First-principles data

1. Σ3 (552)/(112)[1-10] asymmetric tilt grain boundary in fcc Ir: r2SCAN (remark: this method missed its lab check) grain boundary formation energy 0.777 J m⁻², excess volume per unit area 0.16 Å
2. (203)[010] symmetric tilt GB in C11b-structured MoSi2: PBEsol (remark: not checked against measurements) grain boundary formation energy 2.138 J m⁻²
3. Σ57 [1-10] symmetric tilt grain boundary on the (558) plane of body-centred cubic Nb: PBEsol (remark: the same calculation in r2SCAN missed its lab check; may depend on the cell's size) grain boundary formation energy 0.872 J m⁻²
4. the Σ99 (7 7 10)[1-10] symmetric tilt grain boundary in bcc Mo: RPBE (remark: the same calculation in r2SCAN missed its lab check) grain boundary formation energy 1.736 J m⁻²